SnIrNp(10-10) slab (space group P-62m, hexagonal), film 12.6 angstroms in thickness | PBEsol | net magnetic moment μ 1.15 μ_B/atom
Cr2Pd6Ni (space group Fmmm), (001) surface, 11.6 Å film | PBEsol (remark: not the ground state) | net magnetic moment μ 0.60 μ_B/atom